First-principles data

compound & space group & system & functional & remark & result & experiment \\
\hline
LaYAl2O6 & R32 & - & r²SCAN & - & calculated minimum vertical band gap 5.173 eV & - \\
CrMoO6 & - & 2D form, -0.5% biaxial strain in its plane & HSE06 & doubtful & electron affinity 7.32 eV & - \\
ordered Ga0.5Al0.5N & Cm & - & r²SCAN & - & unit cell dimension a 16.33 Å; lattice parameter b 3.146 Å; lattice constant c 5.095 Å; calculated density 4.748 g/cc; mean NN distance 1.902 Å; conventional unit cell angle β 90.01 ° & - \\
SnWS3Se & P3m1 & +2% biaxial strain in the (0001) plane & PBE+D3(BJ) & - & volume 20.8 A^3/atom & - \\
2H-SiC & P63mc & +2.4% uniaxial strain along [1-100], other dimensions held & GFN1-xTB (tight binding) & - & calculated E_g 2.74 eV & unstrained SiC (2H, P63mc): band gap 3.2 eV \\
Mg2Cd3HgTe6 & Cm & - & MACE-MPA-0 (machine-learned potential) & - & formation enthalpy -0.57 eV per atom & - \\
NiAl7 & I4/mmm & +3.6% biaxial strain in the (001) plane & MEAM (force field) & without LO-TO splitting & highest-frequency Γ mode without LO–TO splitting 374 cm-1 & - \\
tungsten disulfide & P6_3/mmc & +3% biaxial strain in the (0001) plane, other dimensions held & PBE+D3(BJ) & - & elastic strain energy 28.18 meV per atom; half-trace of the in-plane stress tensor (compression negative) 8.130 GPa & - \\